DFT results

With HSE, we obtain for tetragonal ordered AlAs0.5Sb0.5 (space group P-4m2, tetragonal) (-1.2% biaxial strain in the (001) plane) a theoretical band gap of 1.36 eV.

In the lab, BaZnOS (orthorhombic) shows a band gap of 3.9 eV. Calculations on trigonal barium zinc oxysulfide (BaZnOS) (space group P3m1, trigonal) with LC-ωPBE yield a theoretical band gap of 8.53 eV.